Crystal & System & Functional & Remark & Result \\
\hline
hydroxylated cubic bixbyite In$_{2}$O$_{3}$(111) (3.4 bridging OH/nm²) & C atom (in C2H5O; bonded to 2 H, O and C) of the adsorbed product of the step OH* + EtOH → OEt* + H2O, coverage 0.56 per nm² & r2SCAN ΔSCF on r2SCAN+rVV10 geometries & not checked against measurements; the product may have lower forms & C 1s binding energy shift relative to the C bonded to 2 H, O and C in ethanol vapor -1.83 eV; initial-state part of the C 1s shift (relative to C bonded to 2 H, O and C in gaseous EtOH) -0.17 eV; final-state (screening) part of the C 1s shift (relative to C bonded to 2 H, O and C in gaseous EtOH) -1.66 eV \\
bare (0001)-oriented cobalt surface & C atom (in CH3N; bonded to 3 H and N) of the adsorbed product of the step NMe2* → NMe* + CH3* (earlier: NMe2 is adsorbed alone), coverage 1.19 per nm² & r2SCAN ΔSCF on r2SCAN+rVV10 geometries & not checked against measurements; the product may have lower forms & core-level C 1s binding-energy shift (relative to C bonded to 3 H and N in gaseous HNMe2, after adding the adsorbate-free surface's work function) -1.30 eV; initial-state part of the C 1s shift (relative to C bonded to 3 H and N in gaseous HNMe2, after adding the adsorbate-free surface's work function) 1.28 eV; final-state (screening) part of the C 1s shift (relative to C bonded to 3 H and N in gaseous HNMe2, after adding the adsorbate-free surface's work function) -2.58 eV \\